Computed values

Cu2SnTh2(111) (#127) was studied in DFT (r2SCAN), where its workfunction equals 3.34 eV. Within DFT (PBEsol), Al3NiZr2(01-15) (#166) (spin polarisation off) is found to have a workfunction of 3.98 eV. MnMoTa4(102) (#123) (spin polarisation off) was studied in DFT (r2SCAN), where its workfunction equals 4.52 eV. Within DFT (r2SCAN), the (010) surface of LaIrIn2 (Cmcm) is found to have a workfunction of 3.12 eV.